Calculations on a surface Zr atom (bonded to 6 O, and to N of the adsorbate; 1.5 Å below the adsorbate-free surface's top heavy atom; one of 2 alike) beside the adsorbed product of the step O-Zr(C5H5)(NMe2)2* + O3 → O-Zr(NMe2)2(C5H5O3)* (earlier: ZrCp(NMe2)3 binds at O-H and loses NMe2 as HNMe2) on hydroxylated (-111) surface of monoclinic ZrO2 with 4.5 bridging OH groups per nm² (coverage 0.75 per nm²) with r2SCAN+rVV10 (remark: the product may have lower forms) yield a min. Zr-O bond distance of 2.08 Å, a distance from Zr to its farthest bonded O neighbor of 2.31 Å and an interatomic distance of the Zr-N bond (substrate to adsorbate) of 2.42 Å.